Simulation summary

According to DFT-PBE, Ti2VSe3Te3 [P3m1] (on the lattice of Hf2VSe3Te3) has a calculated electronic band gap of 0.00 eV. According to DFT-PBE, CrTiHfN3 [I4mm] (+2.25% shear strain between [110] and [001]) has a calculated electronic band gap of 0.00 eV. At the DFT (r2SCAN) level, In4NPAs2 [R3m] shows a calculated electronic band gap of 0.00 eV. At the HSE06@PBE level, SnPtS2Se2 [P3m1] (+2.4% uniaxial strain along [1-100]) shows a calculated electronic band gap of 0.82 eV. According to PBE+D3, ordered In0.25Ga0.75Sb0.75As0.25 [P3m1] has a calculated electronic band gap of 0.00 eV. At the r2SCAN+rVV10 level, wurtzite AlN shows a calculated electronic band gap of 4.99 eV. Experimentally, AlN (P63mc) has a band gap of 6.2 eV (wurtzite, 298 K). At the DFT-PBEsol level, the silver lead hafnium sulfide Ag2PbHfS4 [C2/m] shows a calculated electronic band gap of 0.36 eV. At the PBE0 level, Al6P2AsSb3 [Pmm2] shows a calculated electronic band gap of 2.20 eV. According to DFT (r2SCAN), the yttrium indium nitride Y3In2N5 [R-3m] has a calculated electronic band gap of 1.86 eV. At the rVV10 level, an isolated sheet of C shows a calculated electronic band gap of 0.00 eV. At the GW (G₀W₀@PBE) level, ordered Ge0.25Si0.75 [R3m] (-2.4% biaxial strain in the (0001) plane) shows a calculated electronic band gap of 0.76 eV. At the HSE06@PBE level, ordered In0.5Ga1.5O3 [R3] (+2% biaxial strain in the (0001) plane) shows a calculated electronic band gap of 3.70 eV. When In0.5Ga1.5O3 (alloy) is measured, the band gap is 4.55 eV (film). According to DFT (LDA), ScAlN2 [P4/mmm] (+1.6% biaxial strain in the (110) plane) has a calculated electronic band gap of 0.49 eV. At the HSEsol level, the strontium aluminum titanium oxide SrAl2TiO6 [I-42m] shows a calculated electronic band gap of 2.85 eV. According to hybrid DFT (HSE06), Pb3S2Se [P-3m1] (-1.6% biaxial strain in the (0001) plane) has a calculated electronic band gap of 0.15 eV. According to AM05, potarite (PdHg) (+1.5% biaxial strain in the (001) plane) has a calculated electronic band gap of 0.00 eV.